Formula  Space group  Functional  Rigidity modulus [GPa]  E [GPa]
CoPd2Te2  Ibam  r²SCAN  41  108
Co5Ge  R32  r²SCAN  51  142
YMn2Ga2  I4/mmm  r²SCAN  49  122
LuMn4C4  I4/m  r²SCAN  74  193
Cs3MnI6  P2_1/c  r²SCAN+U+rVV10  6  14
CoIr  P4/mmm  r²SCAN  146  368
K3OsTa2O6(BO3)2  Ima2  r²SCAN  67  177
Ag3HSe2O8  P-1  r²SCAN  8  22